Simulation summary

With r2SCAN+rVV10, we obtain for monoclinic KAs2 (No. 12) a conduction-band effective mass of 0.21 m_e.
Calculations on Sr3PoSe2 (P-3m1) with r2SCAN+rVV10 yield a conduction-band effective mass of 0.39 m_e.
With r2SCAN+rVV10, we obtain for monoclinic Bi2TmTl3Se6 (No. 12) a conduction-band effective mass of 0.27 m_e.
Calculations on orthorhombic IrCa7N6 (No. 72) with r²SCAN yield a conduction-band effective mass of 4.40 m_e.
Calculations on tetragonal PbF4 (No. 139) with r2SCAN+rVV10 yield a conduction-band effective mass of 0.66 m_e.
With r2SCAN+rVV10, we obtain for cubic AlKRb2Cl6 (No. 225) a conduction-band effective mass of 0.41 m_e.
Calculations on Rb3PmSb2Te6 (C2/m) with r2SCAN+rVV10 yield a conduction-band effective mass of 0.52 m_e.
Calculations on triclinic CuSO4 (No. 2) with r²SCAN yield a conduction-band effective mass of 15.00 m_e.
Calculations on monoclinic SnSi2O6 (No. 15) with r²SCAN yield a conduction-band effective mass of 0.51 m_e.
With r²SCAN, we obtain for orthorhombic PuAgTlS3 (No. 63) a conduction-band effective mass of 6.80 m_e.
Calculations on monoclinic CrAlGa2Se6 (No. 15) with r²SCAN yield a conduction-band effective mass of 1.90 m_e.
With r2SCAN+rVV10, we obtain for RbSnPS4 (P21/m) a conduction-band effective mass of 0.67 m_e.
Calculations on rhombohedral Na2KSbCl6 (No. 146) with r2SCAN+rVV10 yield a conduction-band effective mass of 2.00 m_e.
With r2SCAN+rVV10, we obtain for monoclinic SrLi2I4 (No. 12) a conduction-band effective mass of 0.68 m_e.
With r2SCAN+rVV10, we obtain for orthorhombic C15H13Cl4N3Zn (No. 44) a conduction-band effective mass of 1.40 m_e.
Calculations on monoclinic C13H9FN2O4 (No. 4) with r2SCAN+rVV10 yield a conduction-band effective mass of 7.80 m_e.